DFT results

Ca2CuIrO6 (space group C2/m) / r2SCAN / B/G: 3.19 / longitudinal speed of sound: 5.07 km s⁻¹ / S-wave velocity VS: 2.38 km s⁻¹ / Debye sound velocity vD: 2.68 km s⁻¹ / θD: 350 K / minimal lattice thermal conductivity (k_min): 1.1 W/(m K)
BiSiTe3 (space group R-3) / r2SCAN+rVV10 / B/G: 1.75 / longitudinal speed of sound: 2.60 km s⁻¹ / S-wave velocity VS: 1.48 km s⁻¹ / Debye sound velocity vD: 1.65 km s⁻¹ / θD: 152 K / minimal lattice thermal conductivity (k_min): 0.30 W/(m K)
LaAgTa2O7 (space group I-4m2) / r2SCAN / B/G: 3.35 / longitudinal speed of sound: 4.62 km s⁻¹ / S-wave velocity VS: 2.14 km s⁻¹ / Debye sound velocity vD: 2.41 km s⁻¹ / θD: 292 K / minimal lattice thermal conductivity (k_min): 0.82 W/(m K)
MgMnSe2 (space group R3m) / r2SCAN+rVV10 / B/G: 3.37 / longitudinal speed of sound: 4.35 km s⁻¹ / S-wave velocity VS: 2.01 km s⁻¹ / Debye sound velocity vD: 2.26 km s⁻¹ / θD: 229 K / minimal lattice thermal conductivity (k_min): 0.54 W/(m K)